Computed values

compound  space group  case  method  remark  result
InSb  P-6m2  -  PBEsol  -  density of states N(E) averaged over approximately EF ± 0.2 eV 0.483 states/eV per atom
cubic Ta3TiP4  Pm-3m  -  PBE  -  density of states N(E) averaged over approximately EF ± 0.2 eV 0.716 states/eV per atom
Zr4Al2SbP  Pm  +3% biaxial strain in the (001) plane, other dimensions held  PBE  -  density of states N(E) averaged over approximately EF ± 0.2 eV 0.352 states/eV per atom; strain energy Es 27.41 meV/atom; mean biaxial stress (tension positive) 6.879 GPa
body-centered cubic V  -  under 3 GPa  RPBE  -  density of states N(E) averaged over approximately EF ± 0.2 eV 1.806 states/eV per atom; mean Fermi velocity ⟨vF⟩ 3.845 10⁵ m/s
orthorhombic MnFe7  Cmmm  -  LDA (VWN)  -  density of states N(E) averaged over approximately EF ± 0.2 eV 1.088 states/eV per atom; spin polarisation of the electronic states near the Fermi level 42.05 %; largest local magnetic moment (spin contribution) 2.130 Bohr magnetons
tetragonal NbO2  I41/amd  -0.5% equibiaxial strain in (001)  RPBE  -  density of states N(E) averaged over approximately EF ± 0.2 eV 0.258 states/eV per atom; strain energy Es 0.998 meV/atom; mean biaxial stress (tension positive) -3.217 GPa
TaMoSe3Te  P3m1  -  LDA  -  density of states N(E) averaged over approximately EF ± 0.2 eV 0.574 states/eV per atom
SnMoS2Se2  -  free-standing 2D crystal  PBEsol  doubtful  density of states N(E) averaged over approximately EF ± 0.2 eV 0.415 states/eV per atom
C2GeSi  C2/m  -  PBE  -  density of states N(E) averaged over approximately EF ± 0.2 eV 0.153 states/eV per atom
trigonal PbGe7  P3m1  -  PBEsol  -  density of states N(E) averaged over approximately EF ± 0.2 eV 0.127 states/eV per atom
TaZn2  Fd-3m  on the lattice of HfZn2  PBE  -  density of states N(E) averaged over approximately EF ± 0.2 eV 0.450 states/eV per atom
cubic Y3ScCu4  Im-3m  +0.5% equibiaxial strain in (111)  r2SCAN  -  density of states N(E) averaged over approximately EF ± 0.2 eV 0.599 states/eV per atom; strain energy Es 0.437 meV/atom; mean biaxial stress (tension positive) 0.702 GPa